Q: What does CCSD(T)//ωB97X-D3(BJ) give for the reaction CH$_{2}$FCHF$_{2}$(g) → CH$_{2}$FCF$_{2}$(g) + H(g) (parent molecule: 1,1,2-trifluoroethane) (remark: not checked against measurements)?
A: The bond dissociation energy at 0 K is 4.33 eV.

Task: estimate the ωB97M-V//ωB97X-D3(BJ) result for the reaction SiF(NH$_{2}$)$_{2}$(g) → Si(NH$_{2}$)$_{2}$(g) + F(g) (remark: not checked against measurements).
Answer: bond dissociation energy at 0 K 4.39 eV

Q: What does PBE0-D3(BJ)//ωB97X-D3(BJ) give for the reaction RhCl(CO)$_{2}$(g) → Rh(CO)$_{2}$(g) + Cl(g) (remark: not checked against measurements)?
A: The bond dissociation energy at 0 K is 3.68 eV.

Q: What does PBE0-D3(BJ)//ωB97X-D3(BJ) give for the reaction AsCl$_{2}$Br(g) → AsClBr(g) + Cl(g) (remark: not checked against measurements)?
A: The bond dissociation energy at 0 K is 3.13 eV.

Q: What does CCSD(T)//ωB97X-D3(BJ) give for the reaction SbBr$_{2}$(g) → SbBr(g) + Br(g) (remark: not checked against measurements)?
A: The bond dissociation energy at 0 K is 2.57 eV.

Task: estimate the ωB97M-V//ωB97X-D3(BJ) result for the reaction GeCl$_{3}$(OCH$_{2}$CF$_{3}$)(g) → GeCl$_{2}$(OCH$_{2}$CF$_{3}$)(g) + Cl(g) (remark: not checked against measurements).
Answer: bond dissociation energy at 0 K 3.80 eV

Q: What does ωB97M-V//ωB97X-D3(BJ) give for the Rh(SiH$_{3}$)(CO) + CO dissociation channel of the isolated Rh(SiH$_{3}$)(CO)$_{2}$ molecule (remark: not checked against measurements)?
A: The bond dissociation energy at 0 K is 1.45 eV.

Q: What does CCSD(T)//ωB97X-D3(BJ) give for the reaction MoO$_{2}$F$_{2}$(g) → MoO$_{2}$F(g) + F(g) (remark: not checked against measurements; some of this molecule's thresholds have a large triples correction)?
A: The bond dissociation energy at 0 K is 5.60 eV.

Task: estimate the r2SCAN-D4//ωB97X-D3(BJ) result for the gas-phase dissociation Ru(CNMe) → Ru + CNMe (CNMe: methyl isocyanide) (remark: not checked against measurements; an atom's spin-orbit lowering may be too small).
Answer: bond dissociation energy at 0 K 2.19 eV

Q: What does ωB97M-V//ωB97X-D3(BJ) give for the gas-phase dissociation Ta(NtBu)(NMe2)2 → Ta(NtBu)(NMe2) + NMe2 (remark: not checked against measurements)?
A: The bond dissociation energy at 0 K is 3.93 eV.

Task: estimate the B2GP-PLYP-D3(BJ)//ωB97X-D3(BJ) result for the gas-phase dissociation ZnMe(NHMe) → Zn(NHMe) + CH3 (remark: not checked against measurements).
Answer: bond dissociation energy at 0 K 3.17 eV

Q: What does ωB97M-V//ωB97X-D3(BJ) give for the gas-phase dissociation AsCl2(OEt) → AsCl(OEt) + Cl (remark: not checked against measurements)?
A: The bond dissociation energy at 0 K is 3.41 eV.

Q: What does ωB97M-V//ωB97X-D3(BJ) give for the gas-phase dissociation SiCpH2 → SiCpH + H (remark: not checked against measurements)?
A: The bond dissociation energy at 0 K is 2.04 eV.

Task: estimate the CCSD(T)//ωB97X-D3(BJ) result for the RuBr$_{2}$ + CO dissociation channel of the isolated RuBr$_{2}$(CO) molecule (remark: not checked against measurements).
Answer: bond dissociation energy at 0 K 1.31 eV

Task: estimate the r2SCAN-D4//ωB97X-D3(BJ) result for the gas-phase dissociation Ru(CO)3 → Ru(CO)2 + CO (remark: not checked against measurements).
Answer: bond dissociation energy at 0 K 1.91 eV

Q: What does ωB97M-V//ωB97X-D3(BJ) give for the gas-phase dissociation CrO2H(OiPr) → Cr(O)H(OiPr) + O (remark: not checked against measurements; the double hybrid and the other functionals disagree)?
A: The bond dissociation energy at 0 K is 4.30 eV.